RPBE//r2SCAN+rVV10 gives the ligand transfer F* + AlCl(CH3)2 → Cl* + AlF(CH3)2, which hands Cl to a top Hf atom (originally bonded to 6 F) on HfF$_4$($\bar{1}$11) (1.78 nm² cell) (remark: r2SCAN+rVV10 missed its lab check on barriers; a higher saddle may lie on the way; a lower path may exist; a more strongly bound state lies off this path) an overall barrier (largest rise from any state to a later one, desorption included) of 0.38 eV. r2SCAN+rVV10 predicts that a shorted capacitor of polar (Pca21) Hf0.5Zr0.5O2 (111) between Ru(0001) electrodes (6 cation planes thick, ordered alloy, hcp Ru strained to fit the film, abrupt single-domain model, polarization counted from cubic fluorite, with In in place of all the outermost cations and 1/2 O removed for each outermost cation at its top interface, polarized away from the top interface, at the interface that the polarization points toward) (remark: not checked against measurements) has a distance from the film's outermost cations to the electrode's first plane of 2.84 Å, a buckling of the electrode's first plane of 0.16 Å, a Bader charge of the nearer half of the electrode of -0.53 e/nm², a mean Bader charge of the film's outermost O of -1.27 e and a greatest height of the film's O beyond its outermost cations of 0.82 Å. ωB97M-V//ωB97X-D3(BJ) predicts that the gas-phase dissociative electron attachment e⁻ + TeH(NEt2) → Te(NEt2) + H⁻ (remark: not checked against measurements) has a thermochemical threshold energy at 0 K of 1.73 eV. r2SCAN+rVV10//rev-vdW-DF2 predicts that CHCCHCHO(a) → CHCCHCO(a) + H(a) on the Rh(100) facet (remark: the same calculation in rev-vdW-DF2 missed its lab check) has an activation barrier from the adsorbed reactant of 0.75 eV.